r2SCAN+rVV10 with HSE06 band edges predicts that a film of R-3m NiCl<sub>2</sub>(0001) on R-3c Al<sub>2</sub>O<sub>3</sub>(0001) has a valence offset (film less substrate) of -1.10 eV and a conduction offset (film less substrate) of -5.06 eV.

r2SCAN+rVV10 predicts that a Fm-3m TbAs(100)/I4mm BaSrTi<sub>2</sub>O<sub>6</sub>(110) [perovskite (100)] stack (remark: this method failed a lab check: work of separation) has a work of separation of 2.07 J/m².

r2SCAN+rVV10 gives Fm-3m CdO(100) on P63/mmc MoSe2(0001) a work of separation of 0.555 J/m², a shortest distance across of 3.05 Å and an interface dipole of -0.0132 eV.

r2SCAN+rVV10 gives a P6<sub>3</sub>/mmc Zr(10-11)/F-43m InAs(110) stack, coincidence cell 2 (remark: this method failed a lab check: work of separation) a work of separation of 2.48 J/m².